C16H22N2 (P-1) / r²SCAN+rVV10 / energy above hull: 94 meV/atom / cohesive energy: 4.72 eV/atom / density: 1.26 g/cm³
KAlGeSe$_{3}$ (P2$_{1}$/m, monoclinic) / r²SCAN+rVV10 / volume: 25.2 Å³ per atom
C$_{7}$H$_{13}$Cl$_{3}$HgN$_{2}$ (Cc, monoclinic) / r²SCAN+rVV10 / gap slope with pressure: -87.8 meV/GPa / computed gap slope with log volume: 0.94 eV / computed least direct gap slope with log volume: 1.12 eV / hydrostatic bulk modulus: 10.7 GPa
LaAg$_{2}$In$_{2}$ (I4/mmm, tetragonal) / r2SCAN meta-GGA / computed band gap: 0.00 eV